Calculated properties

We ran vdW-DF on YAg4In (space group F-43m) (under biaxial strain of -1% in the (001) plane) (remark: doubtful) and found that its N(E) within ~0.2 eV of EF is 0.079 states/eV per atom. We ran DFT-LDA on PtNiCu3 (space group P3m1) (lattice parameters set to PtNiAl3 values) (remark: doubtful) and found that its N(E) within ~0.2 eV of EF is 0.780 states/eV per atom. When RuIrNiAl3 (space group P4mm) is calculated with SCAN, the N(E) within ~0.2 eV of EF is 0.257 states/eV per atom. We ran DFT (r2SCAN) on Pd6Ge2Si (space group P-6) (-3.6% (0001) biaxial strain, out-of-plane dimension fixed) and found that its N(E) within ~0.2 eV of EF is 0.190 states/eV per atom, its strain energy is 51.19 meV atom⁻¹ and its mean biaxial stress (tension positive) is -16.93 GPa.